First-principles data

trigonal MgSb2Po2I4 (P3m1) by HSE06+D3 => theoretical VBM–CBM gap 0.9 eV
cubic AuCdSb (F-43m) by PBEsol => theoretical VBM–CBM gap 0.0 eV
monoclinic HfZr2Cl6 (Cm) by HSE06 with spin-orbit coupling => theoretical VBM–CBM gap 1.4 eV
trigonal Cs2Bi2Al2O7 (P-3m1) by HSE06 => theoretical VBM–CBM gap 4.8 eV
CsZnAs (Cmce) by r²SCAN+rVV10 => theoretical VBM–CBM gap 1.1 eV
gallium antimonide (GaSb) by HSE06 => theoretical VBM–CBM gap 0.7 eV; vs experimental value: band gap = 0.73 eV (zincblende, 300 K)
trigonal lutetium oxyselenide (Lu2O2Se) (P-3m1) by HSE06 => theoretical VBM–CBM gap 3.0 eV
tetragonal CuAlP4 (P41) by HSE06 => theoretical VBM–CBM gap 1.6 eV
tetragonal Rb2TeBr4 (P4/mmm) by HSE06 => theoretical VBM–CBM gap 2.0 eV
4H-SiC (P63mc) by r²SCAN+rVV10 => theoretical VBM–CBM gap 2.6 eV; vs experimental value: band gap = 3.3 eV (4H)
rhombohedral Li5Mg2N3 (R-3m) by HSE06 => theoretical VBM–CBM gap 2.3 eV
triclinic Tl4TiS4 (P-1) by HSE06 => theoretical VBM–CBM gap 2.7 eV
tetragonal KNaAu2H6 (I-4m2) by HSE06 => theoretical VBM–CBM gap 1.7 eV
rhombohedral Ca4AsCl5 (R-3m) by HSE06 => theoretical VBM–CBM gap 3.1 eV
ZrTiSe4 (P2/c) by HSE06 => theoretical VBM–CBM gap 0.5 eV
tetragonal Zn2SeS (P-4m2) by HSE06 => theoretical VBM–CBM gap 2.8 eV
rhombohedral Li3PtSi (R3m) by PBE => theoretical VBM–CBM gap 0.0 eV
monoclinic BaPbS2 (Pm) by DD-r²SCANH with spin-orbit coupling => theoretical VBM–CBM gap 1.5 eV
monoclinic lanthanum diarsenide (LaAs2) (Cc) by DD-r²SCANH with spin-orbit coupling => theoretical VBM–CBM gap 1.0 eV
monoclinic WB2O6 (Cm) by r²SCAN+rVV10 => theoretical VBM–CBM gap 3.4 eV
rhombohedral potassium magnesium carbonate (K2Mg(CO3)2) (R-3m) by DD-r²SCANH => theoretical VBM–CBM gap 9.1 eV
orthorhombic rhodium vanadate (RhVO4) (Cmmm) by r2SCAN => theoretical VBM–CBM gap 0.0 eV
monoclinic bromine monochloride (BrCl) (C2/m) by HSE06 => theoretical VBM–CBM gap 2.8 eV
orthorhombic Zn3SeS2 (Pmn21) by HSE06 => theoretical VBM–CBM gap 2.6 eV